[DFT (PBE)] trigonal Zn2CaAs2 [P-3m1], aluminum incorporated on the zinc sublattice (Al_{Zn}), 1/12 substitution: substitution energy = 0.3 eV